{"compound": "Rb3Sr(PO4)2", "space_group": "C2/m", "method": "r2SCAN", "atomic volume [A^3/atom]": 16.9}
{"compound": "Ba3Ag4Sn2", "space_group": "C2/m", "method": "r2SCAN", "atomic volume [A^3/atom]": 32.2}